Computed values

[LDA] A15 Nb3Ge (Pm-3n), As substituting for Ge, 1 in 8 (remark: doubtful: it includes the strain energy of another functional's geometry): substitutional energy = -0.32 eV